First-principles data

Q: What does PBEsol give for the band of the rock of CH3 bonded to Si (mixed with the antisymmetric Si-C stretch of CH3 bonded to Si; the lower in wavenumber of 2 such; one mode per cell) at the reacting site after the step O-H* + SiMe3(OEt) → O-SiMe2(OEt)* + CH4 on a-SiO2 (4.1 OH/nm²) (1.5 nm² surface cell) (remark: such values missed their lab check in r2SCAN+rVV10; one small patch, and a learned potential made the glass; the product may have lower forms)?
A: The harm. freq. is 666 cm-1.